In3GaP2Sb2 in P3m1, no. 156; PBEsol; formation energy from the elements: -0.1 eV per atom
Ta2Fe6B in Fm-3m, no. 225; GAM; electronic density of states near the Fermi level (within about 0.4 eV): 0.950 states/eV per atom; degree of spin polarisation around EF: -78.19 %; highest spin moment of any atom: 1.389 μ_B
rhenium trioxide(10-10) surface in P6/mmm, no. 191, 15.4 Å film; PBEsol; specific surface energy: 1.1 J/m^2
HfRh4Zn2Si in P4/mmm, no. 123, Ga-on-Si substitution, 1 in 4; HSE06; electronic density of states near the Fermi level (within about 0.4 eV): 0.167 states/eV per atom
Y2PtTe in R-3m; PBEsol; electronic density of states near the Fermi level (within about 0.2 eV): 0.574 states/eV per atom; average vF: 3.568 10⁵ m/s; isotropic shear modulus μ (Hill approximation): 30.98 GPa; Young's modulus (Voigt–Reuss–Hill average): 81.41 GPa; elastic stiffness coefficient c11: 112.2 GPa; elastic stiffness coefficient c12: 42.22 GPa
ZrCo4Au in F-43m, neutral Co-on-Au antisite, 24-atom cell; PBEsol; electronic density of states near the Fermi level (within about 0.4 eV): 1.301 states/eV per atom; degree of spin polarisation around EF: -66.20 %; total spin moment per cell: 21.19 μ_B; highest spin moment of any atom: 1.700 μ_B
CsCl-type iron monosilicide(110) surface, 9.7 Å film; MACE-MPA-0 (machine-learned potential); specific surface energy: 1.7 J/m^2
Zr8Au in I4/mmm; mBEEF (remark: doubtful: it includes the strain energy of another functional's geometry); formation energy from the elements: -0.1 eV per atom
Ta2NbVN4 in P-6m2, no. 187, Mn-on-vanadium substitution, 1 in 4; r²SCAN (remark: doubtful); substitutional energy: 2.1 eV
Sn3Ge3Cl16 in P1, no. 1; LDA (remark: doubtful: it includes the strain energy of another functional's geometry); formation energy from the elements: -1.0 eV per atom
Mg2Y3Au2AgIn in Amm2, (110) surface, 3.8 Å film; optPBE-vdW; work function Φ: 3.5 eV
HfZr3CN3 in Pm-3m, no. 221, neutral vacant N site, 32-atom cell, from the pure elements; PBEsol; formation enthalpy: 3.6 eV